Relaxed structures from a DFT study of interstitial O near the interface of SiO2 on 4H-SiC(11-20)

They can include metastable forms and reference structures, such as a clean host or a free molecule. Learned potentials proposed many of the starting structures, and made any amorphous part.

A periodic cell (C80H4O58Si106, charge +1, net moment 1 μB), relaxed in HSE06:
248
Lattice="10.6618 0 0 0 10.0772 0 0.455 0.5969 26.1351" pbc="T T T"
C 4.399 7.038 0.447
C 2.809 2.052 0.625
C 8.099 2.113 0.616
Si 2.767 0.138 0.664
Si 4.529 5.167 0.669
C 6.857 8.461 0.749
Si 8.158 0.256 0.837
Si 1.006 2.626 0.796
C 0.896 4.526 0.786
Si 9.866 5.335 0.768
C 9.939 7.215 0.779
C 1.037 9.504 0.807
Si 6.321 2.708 0.883
C 6.333 4.626 0.876
Si 1.079 7.662 0.939
C 6.49 9.635 1.148
Si 3.671 2.68 2.22
Si 9.021 2.733 2.193
C 3.668 4.566 2.23
Si 3.75 7.712 2.168
C 3.659 9.609 2.23
Si 0.133 0.17 2.299
C 0.112 2.058 2.305
C 9.014 4.64 2.293
Si 1.89 5.164 2.292
Si 9.061 7.785 2.303
C 9.033 9.649 2.335
Si 5.381 0.215 2.394
C 5.434 2.074 2.374
Si 7.252 5.181 2.377
C 1.991 7.035 2.365
O 7.423 6.964 2.627
C 4.646 7.095 3.723
Si 2.794 0.165 3.796
Si 8.132 0.208 3.844
C 2.788 2.062 3.774
C 8.128 2.099 3.769
Si 1.01 2.684 3.834
C 1.017 4.567 3.835
Si 4.568 5.197 3.783
Si 9.919 5.222 3.84
C 9.931 7.122 3.82
Si 1.061 7.724 3.847
C 1.038 9.61 3.817
Si 6.35 2.7 3.866
C 6.349 4.595 3.863
Si 6.378 7.73 3.9
C 6.364 9.602 3.856
Si 3.687 2.687 5.328
Si 9.023 2.701 5.34
C 3.696 4.581 5.326
Si 3.717 7.731 5.314
C 3.7 9.618 5.326
Si 0.142 0.175 5.36
Si 5.472 0.169 5.393
C 0.131 2.066 5.361
C 5.467 2.064 5.376
C 9.025 4.59 5.357
Si 1.921 5.206 5.36
Si 7.253 5.215 5.395
C 1.945 7.101 5.359
C 7.27 7.111 5.382
Si 9.046 7.747 5.37
C 9.024 9.633 5.36
C 4.601 7.108 6.847
Si 2.806 0.175 6.876
Si 8.138 0.183 6.9
C 2.801 2.069 6.861
C 8.132 2.076 6.874
Si 1.026 2.694 6.898
Si 6.357 2.694 6.911
C 1.035 4.583 6.889
C 6.361 4.582 6.902
Si 4.588 5.212 6.876
Si 9.925 5.218 6.893
C 9.936 7.113 6.883
Si 1.05 7.735 6.895
Si 6.371 7.739 6.911
C 1.033 9.622 6.884
C 6.364 9.623 6.907
C 5.465 2.073 8.433
C 10.798 2.075 8.432
Si 3.689 2.695 8.406
Si 9.025 2.7 8.421
C 3.701 4.584 8.404
C 9.034 4.588 8.414
Si 1.929 5.216 8.427
Si 7.26 5.217 8.434
C 1.936 7.111 8.414
C 7.27 7.11 8.417
Si 3.707 7.734 8.394
Si 9.043 7.74 8.423
C 3.696 9.622 8.403
C 9.029 9.627 8.418
Si 5.469 10.258 8.436
Si 10.803 10.259 8.428
C 2.796 2.069 9.924
C 8.129 2.076 9.948
Si 4.598 5.215 9.945
Si 9.932 5.221 9.947
C 4.608 7.108 9.908
C 9.941 7.114 9.941
Si 6.381 7.739 9.948
Si 2.801 10.254 9.944
Si 1.024 2.7 9.98
Si 6.354 2.699 9.973
C 1.042 4.587 9.958
C 6.372 4.586 9.957
Si 1.048 7.741 9.951
C 1.026 9.632 9.956
C 6.36 9.628 9.954
Si 8.135 10.259 9.954
Si 3.719 7.726 11.44
C 5.452 2.079 11.504
C 10.783 2.094 11.534
Si 3.678 2.693 11.456
Si 9.014 2.705 11.485
C 3.709 4.575 11.471
C 9.048 4.592 11.47
Si 1.944 5.222 11.493
Si 7.273 5.221 11.486
C 1.946 7.116 11.466
C 7.3 7.116 11.459
Si 9.067 7.749 11.48
C 3.691 9.616 11.47
C 9.022 9.635 11.477
Si 5.453 10.266 11.484
Si 10.794 10.273 11.5
C 2.742 2.049 12.928
C 4.672 7.049 12.898
C 8.095 2.062 13.007
C 6.393 4.584 13.03
Si 4.614 5.174 13.013
Si 9.967 5.247 12.982
C 9.973 7.129 13.012
Si 1.089 7.76 13.015
Si 6.402 7.756 12.965
C 1.012 9.636 13.025
C 6.32 9.646 13.004
Si 2.777 10.248 13.002
Si 8.097 10.243 13.008
Si 1.026 2.738 13.089
Si 6.342 2.702 13.056
C 1.095 4.635 13.058
Si 3.581 2.613 14.447
Si 3.877 7.7 14.39
Si 8.986 2.751 14.451
C 9.052 4.63 14.482
Si 7.304 5.321 14.503
C 2.097 7.221 14.514
C 7.279 7.179 14.503
Si 9.039 7.719 14.536
C 3.731 9.542 14.486
C 9.001 9.574 14.483
Si 10.709 10.233 14.532
C 5.367 2.061 14.577
C 10.727 2.054 14.622
C 3.739 4.517 14.587
Si 2.009 5.345 14.601
Si 5.456 10.243 14.587
H 8.506 9.947 15.388
H 2.882 2.11 15.646
O 4.774 7.285 15.724
O 0.976 5.071 15.823
O 3.068 9.497 15.786
O 6.21 9.489 15.835
O 5.481 2.715 15.869
O 6.449 5.028 15.859
Si 10.034 5.334 15.916
O 9.718 6.941 15.854
Si 1.806 8.416 15.936
O 0.575 9.464 15.871
O 0.316 2.448 16.017
O 8.438 2.375 15.962
Si 5.006 4.305 15.979
Si 6.305 7.846 15.962
Si 9.655 2.841 16.953
O 9.608 4.459 17.22
O 1.729 7.566 17.288
O 4.374 4.636 17.411
O 6.949 7.526 17.412
O 9.575 2.122 18.358
Si 4.553 4.22 18.947
Si 1.796 7.769 18.878
Si 7.167 8.14 18.9
O 8.652 8.793 19.014
O 5.889 9.119 19.145
O 3.991 2.74 19.159
O 3.376 7.991 19.163
O 0.71 8.928 19.218
O 6.111 4.242 19.349
O 3.647 10.392 19.631
O 1.421 6.455 19.753
Si 4.423 9.021 19.821
Si 9.274 2.088 19.936
O 3.725 5.21 19.887
Si 9.944 9.182 19.933
O 7.086 7.049 20.074
Si 3.263 1.745 20.169
O 1.679 2.02 20.191
O 7.734 2.409 20.282
O 9.727 0.626 20.389
Si 6.855 3.699 20.677
Si 2.437 5.657 20.733
O 10.128 3.162 20.781
Si 0.971 2.96 21.296
O 7.716 4.894 21.317
O 10.044 8.376 21.333
O 1.676 4.404 21.392
O 4.584 8.637 21.382
Si 7.162 6.388 21.538
O 3.672 1.891 21.723
O 5.766 3.365 21.81
O 3.005 6.571 21.939
O 5.683 6.427 22.218
Si 4.36 7.354 22.326
O 8.203 7.095 22.537
Si 4.964 2.233 22.599
O 5.888 0.926 22.678
Si 9.139 8.389 22.653
O 8.229 9.725 22.698
O 1.033 2.259 22.773
Si 7.11 10.478 23.569
O 4.147 7.868 23.845
O 10.057 8.337 23.999
O 4.506 2.733 24.067
O 9.921 3.46 24.071
O 7.783 1.735 24.212
Si 0.821 3.015 24.181
O 2.186 3.927 24.372
O 7.538 4.274 24.501
O 6.411 9.375 24.532
Si 8.552 3.02 24.821
O 7.095 6.936 24.911
Si 3.619 3.566 25.12
Si 3.681 8.319 25.298
Si 10.24 9.013 25.443
O 4.339 4.977 25.512
Si 7.718 5.562 25.452
O 3.764 9.956 25.495
Si 6.395 8.193 25.639
O 0.917 9.967 25.603
O 9.13 10.176 25.621
O 0.751 2.411 25.691
O 9.325 5.638 25.655
O 2.217 7.731 25.668
H 5.985 2.838 25.873
H 1.879 5.497 26.041

A periodic cell (C80H4O58Si106, charge +1, net moment 1 μB), relaxed in HSE06:
248
Lattice="10.6618 0 0 0 10.0772 0 0.455 0.5969 26.1351" pbc="T T T"
C 4.443 7.052 0.49
Si 2.78 0.141 0.635
C 8.039 1.964 0.581
C 2.816 2.058 0.599
Si 4.539 5.149 0.645
Si 8.08 0.075 0.839
Si 1.02 2.65 0.778
Si 6.265 2.559 0.763
C 6.266 4.413 0.751
C 0.903 4.542 0.777
Si 9.863 5.331 0.786
C 9.976 7.213 0.801
C 1.042 9.511 0.796
Si 1.116 7.666 0.926
C 6.646 8.891 1.308
O 6.966 6.589 1.704
Si 3.698 2.645 2.195
Si 9.006 2.675 2.164
C 3.686 4.551 2.219
Si 7.173 5.004 2.226
Si 3.747 7.697 2.181
C 7.192 7.826 2.217
C 3.688 9.593 2.202
Si 0.183 0.227 2.284
C 5.462 1.948 2.306
C 0.135 2.091 2.288
C 8.984 4.594 2.268
Si 1.902 5.157 2.283
Si 9.18 7.914 2.334
C 9.099 9.746 2.338
C 1.997 7.029 2.368
Si 5.474 10.125 2.36
C 4.645 7.124 3.749
Si 2.827 0.175 3.784
C 2.801 2.069 3.759
C 8.138 2.107 3.77
Si 1.02 2.702 3.822
Si 6.345 2.659 3.823
C 1.011 4.58 3.824
C 6.34 4.571 3.808
Si 4.576 5.213 3.769
Si 9.895 5.207 3.81
C 9.924 7.118 3.822
Si 1.073 7.73 3.841
C 1.061 9.621 3.804
Si 8.155 0.237 3.865
C 6.361 9.711 3.944
Si 6.351 7.876 3.962
C 0.138 2.077 5.349
Si 3.683 2.714 5.319
Si 9.028 2.715 5.333
C 3.69 4.604 5.314
C 9.023 4.601 5.345
Si 7.247 5.215 5.345
Si 3.714 7.748 5.321
C 3.705 9.636 5.332
Si 0.16 0.187 5.354
Si 5.458 0.234 5.428
C 5.458 2.109 5.373
Si 1.915 5.222 5.35
C 1.94 7.117 5.361
C 7.278 7.114 5.353
Si 9.049 7.753 5.37
C 9.042 9.639 5.362
C 4.601 7.122 6.848
Si 2.807 0.19 6.876
Si 8.144 0.196 6.901
C 2.802 2.085 6.854
C 8.134 2.089 6.866
Si 1.027 2.707 6.891
Si 6.359 2.721 6.9
C 1.033 4.595 6.882
C 6.364 4.605 6.878
Si 4.587 5.227 6.865
Si 9.922 5.229 6.884
C 9.936 7.123 6.883
Si 1.049 7.748 6.896
Si 6.371 7.751 6.902
C 1.037 9.634 6.884
C 6.368 9.64 6.913
Si 5.474 0.193 8.441
Si 10.805 0.193 8.426
C 5.469 2.087 8.424
C 10.799 2.086 8.426
Si 3.692 2.707 8.4
Si 9.025 2.711 8.416
C 3.702 4.596 8.397
C 9.034 4.599 8.406
Si 1.929 5.226 8.421
Si 7.261 5.231 8.418
C 1.938 7.122 8.413
C 7.271 7.123 8.409
Si 3.709 7.747 8.396
Si 9.044 7.751 8.422
C 3.7 9.636 8.403
C 9.033 9.638 8.418
C 2.798 2.078 9.919
C 8.131 2.085 9.945
C 6.374 4.597 9.946
Si 4.599 5.224 9.939
Si 9.932 5.229 9.942
C 4.609 7.117 9.908
C 9.942 7.122 9.94
Si 6.382 7.749 9.945
Si 2.803 10.263 9.944
Si 1.026 2.709 9.975
Si 6.356 2.709 9.967
C 1.043 4.596 9.953
Si 1.049 7.75 9.951
C 1.028 9.641 9.954
C 6.362 9.637 9.958
Si 8.137 10.268 9.955
Si 3.72 7.733 11.441
C 5.455 2.086 11.499
C 10.785 2.099 11.529
Si 3.68 2.7 11.453
Si 9.016 2.711 11.484
C 3.71 4.582 11.466
C 9.049 4.598 11.466
Si 1.945 5.228 11.49
Si 7.273 5.227 11.481
C 1.947 7.122 11.466
C 7.3 7.122 11.457
Si 9.068 7.755 11.48
C 3.693 9.622 11.471
C 9.024 9.64 11.477
Si 5.455 10.272 11.487
Si 10.796 10.278 11.499
C 2.744 2.053 12.924
C 4.671 7.053 12.899
C 8.097 2.065 13.007
C 6.394 4.588 13.026
Si 4.615 5.177 13.01
Si 9.967 5.25 12.982
C 9.972 7.132 13.013
Si 1.09 7.763 13.018
Si 6.402 7.759 12.966
C 1.013 9.639 13.024
C 6.321 9.649 13.007
Si 8.098 10.246 13.009
Si 2.778 10.251 13.005
Si 1.029 2.742 13.085
Si 6.344 2.705 13.054
C 1.095 4.638 13.055
Si 3.583 2.614 14.444
Si 3.876 7.701 14.394
Si 8.99 2.751 14.453
C 9.052 4.63 14.483
Si 7.303 5.321 14.502
C 2.096 7.223 14.519
C 7.279 7.179 14.505
Si 9.039 7.719 14.539
C 3.731 9.543 14.492
C 9.002 9.575 14.484
Si 10.71 10.234 14.53
C 5.37 2.061 14.576
C 10.733 2.055 14.616
C 3.739 4.517 14.583
Si 2.009 5.346 14.6
Si 5.459 10.241 14.594
H 8.509 9.948 15.389
H 2.885 2.109 15.642
O 4.772 7.281 15.726
O 0.976 5.071 15.821
O 3.07 9.493 15.794
O 6.211 9.482 15.842
O 5.482 2.715 15.868
O 6.446 5.027 15.857
Si 10.034 5.33 15.919
O 9.716 6.937 15.857
Si 1.804 8.416 15.945
O 0.576 9.467 15.871
O 0.331 2.447 16.008
O 8.453 2.367 15.967
Si 5.002 4.304 15.979
Si 6.304 7.837 15.97
Si 9.676 2.828 16.955
O 9.617 4.447 17.223
O 1.71 7.573 17.302
O 4.361 4.625 17.409
O 6.941 7.497 17.422
O 9.628 2.092 18.354
Si 4.54 4.2 18.944
Si 1.783 7.747 18.897
Si 7.17 8.112 18.91
O 8.647 8.784 18.992
O 5.885 9.081 19.146
O 3.959 2.729 19.161
O 3.365 7.968 19.171
O 6.101 4.207 19.33
O 0.695 8.894 19.27
O 3.66 10.369 19.622
O 1.423 6.426 19.767
Si 4.421 8.991 19.824
Si 9.289 2.056 19.927
O 3.737 5.201 19.895
Si 9.914 9.149 19.954
O 7.129 7.049 20.116
Si 3.257 1.713 20.17
O 1.67 1.974 20.205
O 7.74 2.374 20.224
O 9.71 0.595 20.414
Si 6.856 3.65 20.644
Si 2.446 5.634 20.746
O 10.127 3.133 20.783
Si 0.97 2.931 21.302
O 7.714 4.843 21.288
O 9.943 8.32 21.341
O 1.688 4.37 21.388
O 4.593 8.6 21.38
Si 7.173 6.331 21.557
O 3.674 1.842 21.723
O 5.786 3.281 21.781
O 3.014 6.543 21.959
O 5.688 6.378 22.223
Si 4.376 7.324 22.337
Si 4.96 2.192 22.602
O 8.201 6.97 22.625
Si 9.099 8.3 22.702
O 5.854 0.871 22.769
O 1.023 2.241 22.784
O 8.126 9.584 22.796
Si 7.104 10.476 23.654
O 4.208 7.867 23.846
O 4.493 2.772 24.035
O 10.108 8.283 23.985
O 7.875 1.761 24.096
O 9.938 3.511 24.072
Si 0.818 3.025 24.177
O 2.172 3.944 24.354
O 7.569 4.349 24.447
Si 8.552 3.055 24.777
O 6.432 9.585 24.831
Si 3.606 3.591 25.093
O 7.291 7.19 25.209
Si 3.759 8.319 25.302
Si 10.247 8.946 25.439
O 4.281 5.021 25.484
Si 7.719 5.63 25.453
O 3.784 9.963 25.474
O 0.851 9.991 25.622
O 9.001 9.964 25.628
O 0.751 2.425 25.688
O 9.333 5.612 25.675
O 2.274 7.754 25.663
H 5.965 2.566 25.781
H 1.874 5.531 26.033
Si 6.495 8.433 25.978

A periodic cell (C80H4O58Si106), relaxed in HSE06:
248
Lattice="10.6618 0 0 0 10.0772 0 0.455 0.5969 26.1351" pbc="T T T"
C 4.455 7.054 0.497
Si 2.796 0.137 0.647
C 8.054 1.962 0.582
C 2.828 2.058 0.604
C 6.269 4.394 0.746
Si 4.554 5.152 0.651
Si 8.085 0.054 0.84
Si 6.277 2.544 0.769
Si 1.033 2.653 0.789
C 0.914 4.542 0.781
Si 9.872 5.337 0.791
C 10.002 7.211 0.791
C 1.062 9.51 0.795
Si 1.129 7.662 0.924
C 6.673 8.937 1.335
O 6.917 6.564 1.706
Si 3.715 2.644 2.2
Si 9.015 2.676 2.16
C 3.695 4.549 2.224
Si 7.17 5.018 2.216
Si 3.759 7.697 2.188
C 3.69 9.593 2.215
Si 0.191 0.224 2.282
C 5.469 1.941 2.31
C 0.148 2.092 2.292
C 8.99 4.596 2.27
Si 1.913 5.159 2.286
C 7.272 7.803 2.282
Si 9.147 7.904 2.318
C 9.123 9.749 2.333
Si 5.489 10.102 2.35
C 2.007 7.029 2.37
Si 2.834 0.171 3.783
C 2.811 2.068 3.764
C 8.147 2.105 3.77
Si 1.031 2.703 3.821
Si 6.353 2.655 3.82
C 1.02 4.58 3.828
C 6.349 4.563 3.81
Si 4.591 5.218 3.767
Si 9.902 5.216 3.806
C 4.65 7.124 3.757
C 9.945 7.121 3.82
Si 1.075 7.728 3.84
C 1.07 9.622 3.809
Si 8.161 0.229 3.851
Si 6.377 7.871 3.922
C 6.364 9.714 3.954
Si 0.165 0.184 5.346
Si 3.693 2.714 5.316
Si 9.035 2.714 5.324
C 3.699 4.603 5.316
C 9.031 4.601 5.346
Si 1.925 5.225 5.346
Si 7.255 5.22 5.337
Si 3.726 7.745 5.313
C 3.711 9.635 5.337
Si 5.466 0.232 5.421
C 0.146 2.076 5.351
C 5.464 2.108 5.378
C 1.951 7.118 5.365
C 7.282 7.115 5.361
Si 9.054 7.747 5.356
C 9.049 9.637 5.361
Si 2.814 0.188 6.869
Si 8.15 0.193 6.891
C 2.809 2.084 6.856
C 8.142 2.088 6.866
Si 1.034 2.706 6.886
Si 6.366 2.721 6.894
C 1.041 4.595 6.883
C 6.373 4.604 6.879
Si 4.596 5.228 6.859
Si 9.929 5.229 6.877
C 4.61 7.122 6.851
C 9.943 7.123 6.883
Si 1.056 7.747 6.889
Si 6.383 7.748 6.891
C 1.044 9.634 6.885
C 6.375 9.639 6.917
Si 0.15 0.192 8.42
C 5.476 2.086 8.426
C 10.806 2.085 8.427
Si 3.699 2.706 8.395
Si 9.032 2.71 8.409
C 3.711 4.595 8.398
C 9.041 4.598 8.407
Si 1.936 5.226 8.415
Si 7.268 5.231 8.412
C 1.945 7.122 8.414
C 7.278 7.123 8.413
Si 3.719 7.746 8.389
Si 9.051 7.749 8.414
C 3.707 9.635 8.405
C 9.039 9.638 8.418
Si 5.482 10.268 8.435
C 2.805 2.077 9.921
C 8.138 2.085 9.945
C 6.381 4.596 9.947
Si 4.607 5.224 9.934
Si 9.939 5.228 9.936
C 4.617 7.117 9.909
C 9.949 7.122 9.94
Si 1.057 7.749 9.946
Si 6.39 7.747 9.94
Si 2.811 10.262 9.939
Si 8.144 10.267 9.949
Si 1.033 2.708 9.969
Si 6.363 2.708 9.962
C 1.051 4.595 9.954
C 1.036 9.64 9.954
C 6.369 9.636 9.96
Si 3.687 2.699 11.449
Si 3.728 7.732 11.437
C 5.463 2.085 11.5
C 10.792 2.099 11.529
Si 9.023 2.71 11.479
C 3.718 4.581 11.467
C 9.057 4.597 11.466
Si 1.952 5.228 11.485
Si 7.281 5.226 11.476
C 1.955 7.121 11.467
C 7.308 7.122 11.458
Si 9.076 7.754 11.475
C 3.7 9.621 11.472
C 9.031 9.64 11.476
Si 5.463 10.271 11.483
Si 10.804 10.277 11.493
C 2.752 2.052 12.924
C 4.679 7.053 12.9
C 8.105 2.065 13.007
C 6.402 4.587 13.026
Si 4.622 5.177 13.007
Si 9.974 5.249 12.977
C 9.98 7.131 13.012
Si 1.098 7.762 13.014
Si 6.41 7.758 12.963
C 1.021 9.638 13.023
C 6.328 9.648 13.007
Si 8.106 10.245 13.005
Si 2.786 10.25 13.001
Si 1.036 2.741 13.08
Si 6.351 2.704 13.051
C 1.103 4.638 13.055
Si 3.591 2.613 14.441
Si 3.884 7.7 14.392
Si 8.998 2.75 14.451
C 9.06 4.629 14.482
Si 7.31 5.32 14.499
C 2.104 7.222 14.519
C 7.287 7.179 14.505
Si 9.046 7.718 14.535
C 3.738 9.542 14.491
C 9.01 9.574 14.483
Si 10.719 10.233 14.526
C 5.378 2.059 14.574
C 10.741 2.055 14.613
C 3.748 4.516 14.584
Si 2.016 5.345 14.596
Si 5.466 10.24 14.59
H 8.517 9.948 15.387
H 2.896 2.109 15.642
O 4.78 7.282 15.727
O 0.984 5.072 15.82
O 3.077 9.492 15.794
O 6.217 9.482 15.841
O 5.493 2.713 15.867
O 6.454 5.027 15.857
Si 10.042 5.33 15.915
O 9.724 6.937 15.855
Si 1.811 8.415 15.943
O 0.585 9.468 15.869
O 0.342 2.447 16.005
O 8.464 2.367 15.968
Si 5.011 4.301 15.979
Si 6.313 7.837 15.969
Si 9.689 2.829 16.953
O 9.627 4.448 17.221
O 1.714 7.573 17.302
O 4.374 4.617 17.412
O 6.952 7.497 17.42
O 9.65 2.095 18.353
Si 4.552 4.198 18.95
Si 1.79 7.747 18.897
Si 7.178 8.109 18.912
O 8.654 8.785 18.992
O 5.892 9.077 19.142
O 3.971 2.728 19.17
O 3.371 7.972 19.166
O 6.112 4.205 19.336
O 0.699 8.889 19.27
O 3.673 10.37 19.618
O 1.434 6.424 19.765
Si 4.43 8.99 19.825
Si 9.308 2.06 19.927
O 3.747 5.205 19.89
Si 9.919 9.147 19.961
O 7.139 7.043 20.113
Si 3.275 1.71 20.184
O 1.688 1.972 20.216
O 7.759 2.38 20.212
O 9.723 0.597 20.409
Si 6.869 3.645 20.651
Si 2.459 5.635 20.749
O 10.148 3.135 20.78
Si 0.987 2.928 21.314
O 7.723 4.842 21.289
O 9.945 8.323 21.345
O 1.705 4.369 21.385
O 4.604 8.599 21.376
Si 7.183 6.332 21.562
O 3.697 1.828 21.732
O 5.804 3.259 21.781
O 3.026 6.549 21.955
O 5.694 6.378 22.216
Si 4.388 7.33 22.347
Si 4.979 2.179 22.624
O 8.213 6.972 22.621
Si 9.108 8.305 22.717
O 5.862 0.856 22.802
O 1.04 2.24 22.789
O 8.132 9.586 22.803
Si 7.118 10.465 23.695
O 4.218 7.878 23.845
O 4.502 2.785 24.037
O 10.131 8.284 23.98
O 7.88 1.767 24.097
O 9.947 3.497 24.065
Si 0.827 3.023 24.189
O 2.183 3.94 24.351
O 7.587 4.353 24.443
Si 8.561 3.056 24.794
O 6.456 9.564 24.861
Si 3.614 3.595 25.107
O 7.31 7.189 25.221
Si 3.787 8.325 25.315
Si 10.269 8.948 25.443
O 4.282 5.028 25.487
Si 7.73 5.627 25.466
O 3.807 9.971 25.478
O 0.879 9.991 25.616
O 9.036 9.979 25.608
O 0.763 2.428 25.696
O 9.348 5.594 25.679
O 2.299 7.758 25.661
H 5.978 2.541 25.79
H 1.886 5.535 26.04
Si 6.535 8.428 26.046

A periodic cell (C80H4O58Si106, charge -1, net moment 1 μB), relaxed in HSE06:
248
Lattice="10.6618 0 0 0 10.0772 0 0.455 0.5969 26.1351" pbc="T T T"
C 2.82 2.078 0.626
C 8.081 2.068 0.608
C 4.488 7.115 0.553
Si 2.779 0.158 0.664
Si 4.582 5.225 0.693
Si 8.001 0.159 0.78
Si 1.019 2.637 0.808
C 0.903 4.529 0.794
Si 9.865 5.346 0.785
C 10.052 7.205 0.807
C 1.051 9.515 0.791
Si 6.311 2.708 0.853
C 6.329 4.588 0.875
O 7.317 7.212 0.939
Si 1.151 7.667 0.929
C 6.324 9.551 0.945
Si 3.692 2.693 2.218
Si 9.017 2.701 2.172
C 3.68 4.58 2.238
Si 3.749 7.729 2.206
C 3.639 9.627 2.246
Si 0.108 0.166 2.265
Si 5.403 0.179 2.308
C 0.12 2.046 2.301
C 9.034 4.584 2.295
Si 1.905 5.172 2.294
Si 9.123 7.764 2.337
C 9 9.644 2.285
C 5.435 2.06 2.354
Si 7.262 5.173 2.368
C 2.006 7.04 2.388
C 7.401 7.053 2.357
Si 2.784 0.173 3.782
Si 8.114 0.19 3.805
C 2.789 2.069 3.775
C 8.128 2.083 3.767
Si 1.012 2.682 3.821
Si 6.343 2.683 3.844
C 1.027 4.561 3.839
Si 4.583 5.211 3.78
Si 9.925 5.206 3.822
C 4.617 7.111 3.766
Si 6.372 7.764 3.767
C 1.021 9.61 3.808
C 6.339 9.637 3.841
C 6.345 4.557 3.87
C 9.986 7.104 3.857
Si 1.079 7.72 3.854
Si 0.131 0.169 5.337
Si 3.687 2.692 5.315
Si 9.017 2.694 5.316
C 3.697 4.582 5.331
C 7.269 7.108 5.314
Si 3.719 7.731 5.31
Si 9.043 7.733 5.341
C 3.686 9.62 5.328
C 9.017 9.624 5.342
Si 5.459 0.175 5.356
C 0.128 2.061 5.357
C 5.457 2.062 5.376
C 9.026 4.582 5.354
Si 1.926 5.208 5.35
Si 7.25 5.213 5.356
C 1.953 7.101 5.379
Si 2.8 0.173 6.858
Si 8.132 0.176 6.869
C 2.797 2.069 6.86
C 8.129 2.071 6.868
Si 1.022 2.692 6.881
Si 6.354 2.695 6.886
C 1.033 4.58 6.889
C 6.365 4.584 6.895
Si 4.592 5.213 6.86
Si 9.921 5.214 6.874
C 4.606 7.107 6.851
C 9.93 7.109 6.883
Si 1.044 7.732 6.883
Si 6.378 7.732 6.851
C 1.026 9.62 6.879
C 6.359 9.619 6.885
C 5.464 2.07 8.424
C 10.794 2.072 8.428
Si 3.688 2.693 8.389
Si 9.021 2.696 8.401
C 3.702 4.582 8.402
C 9.033 4.584 8.409
Si 1.928 5.214 8.412
Si 7.26 5.216 8.41
C 1.937 7.109 8.414
C 7.268 7.109 8.394
Si 3.712 7.732 8.378
Si 9.04 7.736 8.403
C 3.694 9.62 8.398
C 9.025 9.625 8.407
Si 5.469 10.252 8.406
Si 10.798 10.255 8.408
C 2.795 2.066 9.92
C 8.127 2.073 9.942
C 6.373 4.585 9.95
Si 4.598 5.212 9.93
Si 9.931 5.217 9.93
C 4.608 7.105 9.906
C 9.94 7.111 9.935
Si 1.048 7.738 9.938
Si 6.382 7.736 9.919
C 1.024 9.63 9.949
C 6.358 9.625 9.941
Si 2.801 10.251 9.927
Si 8.133 10.256 9.933
Si 1.023 2.697 9.963
Si 6.353 2.696 9.953
C 1.042 4.585 9.955
Si 3.678 2.69 11.442
C 7.299 7.114 11.447
Si 3.721 7.722 11.428
C 5.453 2.076 11.495
C 10.782 2.09 11.528
Si 9.013 2.701 11.47
C 3.71 4.572 11.467
C 9.049 4.589 11.463
Si 1.945 5.219 11.48
Si 7.273 5.218 11.47
C 1.947 7.113 11.464
Si 9.068 7.745 11.464
C 3.691 9.613 11.464
C 9.021 9.632 11.467
Si 5.455 10.261 11.464
Si 10.794 10.268 11.484
C 2.743 2.046 12.922
C 4.672 7.046 12.895
C 8.095 2.058 13.001
Si 6.342 2.698 13.041
C 6.394 4.581 13.023
Si 4.615 5.17 13.003
Si 9.967 5.243 12.969
C 9.974 7.125 13.005
Si 1.092 7.756 13.007
Si 6.403 7.752 12.95
C 1.013 9.632 13.017
C 6.32 9.641 12.993
Si 2.778 10.244 12.99
Si 8.098 10.239 12.992
Si 1.026 2.734 13.075
C 1.096 4.632 13.053
Si 3.582 2.61 14.436
Si 8.988 2.747 14.442
Si 3.881 7.697 14.386
C 9.053 4.626 14.475
Si 7.303 5.317 14.492
C 2.1 7.218 14.515
C 7.28 7.176 14.496
Si 9.04 7.714 14.523
C 3.731 9.538 14.479
C 9.002 9.57 14.473
Si 10.711 10.228 14.518
C 10.73 2.05 14.61
C 5.369 2.057 14.565
C 3.741 4.512 14.585
Si 2.01 5.341 14.592
Si 5.458 10.238 14.572
H 8.509 9.943 15.377
H 2.892 2.106 15.64
O 4.78 7.288 15.724
O 0.977 5.071 15.817
O 9.719 6.937 15.845
O 3.07 9.496 15.781
O 6.213 9.489 15.825
O 5.49 2.707 15.859
O 6.45 5.024 15.852
Si 10.034 5.33 15.905
Si 1.808 8.414 15.937
O 0.577 9.463 15.862
O 0.326 2.446 16.003
O 8.449 2.369 15.958
Si 5.009 4.295 15.979
Si 6.314 7.846 15.961
Si 9.669 2.835 16.946
O 9.613 4.455 17.21
O 1.728 7.579 17.298
O 4.385 4.613 17.415
O 6.97 7.53 17.408
O 9.614 2.115 18.349
Si 1.809 7.79 18.893
Si 7.192 8.129 18.91
Si 4.572 4.239 18.968
O 8.672 8.796 19.018
O 3.387 8.037 19.149
O 5.914 9.107 19.14
O 3.968 2.787 19.224
O 0.714 8.936 19.235
O 6.135 4.232 19.34
O 3.721 10.426 19.627
O 1.457 6.476 19.773
Si 4.454 9.032 19.834
Si 9.31 2.099 19.934
O 3.778 5.285 19.873
Si 9.95 9.183 19.967
O 7.122 7.034 20.075
Si 3.297 1.744 20.23
O 1.706 1.979 20.25
O 7.769 2.42 20.253
O 9.744 0.637 20.393
O 10.173 3.185 20.748
Si 6.874 3.691 20.678
Si 2.489 5.686 20.751
Si 1.001 2.971 21.316
O 7.732 4.886 21.312
O 1.743 4.401 21.356
O 10.04 8.383 21.358
O 4.613 8.639 21.382
Si 7.187 6.383 21.557
O 3.718 1.843 21.776
O 5.779 3.326 21.784
O 3.044 6.593 21.961
O 5.698 6.418 22.198
Si 4.405 7.376 22.373
O 8.232 7.08 22.544
Si 5.008 2.223 22.657
Si 9.152 8.385 22.709
O 8.25 9.72 22.743
O 5.938 0.932 22.788
O 1.026 2.309 22.796
Si 7.19 10.509 23.684
O 4.215 7.92 23.86
O 10.114 8.298 24.009
O 4.524 2.816 24.07
O 9.956 3.579 24.102
O 7.905 1.82 24.159
Si 0.832 3.081 24.209
O 2.208 3.972 24.37
O 7.556 4.389 24.52
O 6.54 9.471 24.71
Si 8.567 3.134 24.848
O 7.025 7.109 24.98
Si 3.638 3.629 25.148
Si 3.834 8.36 25.351
O 4.331 5.049 25.537
Si 7.678 5.731 25.479
Si 10.253 8.956 25.483
O 3.822 10.008 25.498
O 0.885 9.979 25.609
O 9.041 10.011 25.62
O 0.772 2.431 25.689
O 9.311 5.699 25.675
O 2.352 7.765 25.685
H 5.985 2.804 25.849
H 1.89 5.512 26.057
Si 6.603 8.477 26.064
